Crystal & Space group & System & Functional & Result \\
\hline
HgZn3Se4 & P3m1 & - & r²SCAN & calculated direct band gap 0.694 eV \\
YNb3Fe8 & P3m1, No. 156 & N(i)^0 defect, 36-atom cell, from the pure elements & GGA-PBEsol & E_f -1.51 eV \\
MgZnSiO4 & Imma, No. 74 & - & SevenNet-0 (machine-learned potential) & polycrystalline shear modulus in the Voigt-Reuss-Hill approximation 61.35 GPa; E_VRH 162.8 GPa; highest phonon frequency at q = 0 for the cell used in the calculation 720.8 cm⁻¹; isotropic Poisson ratio (VRH) 0.327; polycrystalline longitudinal elastic wave velocity vl 7.486 km/s; vt (polycrystal) 3.796 km/s \\
VNi2Ge & P21/m, No. 11 & (010)-oriented surface, 5.7 Å film & HSE & density of states within about 0.2 eV of the Fermi energy 0.502 states/eV per atom \\
Pt2Ag3 & P2/m, No. 10 & - & HSE & density of states within about 0.4 eV of the Fermi energy 0.335 states/eV per atom \\
MgAg3ZnGa & P21/m, No. 11 & - & r²SCAN & length of lattice vector a 7.722 Å; b-axis lattice constant 2.937 Å; c-axis length 9.306 Å; ρ 7.864 g/cm^3; mean distance to the closest neighbouring atom 2.729 Å; conventional unit cell angle β 104.9 deg \\
Pd2NiAu & R-3m, No. 166 & (10-10)-oriented surface, 7.9 Å film & r²SCAN & net magnetization 0.38 μB/atom \\
Ba2CuAgAs2 & Amm2 & - & LDA & calculated electronic band gap 0.00 eV \\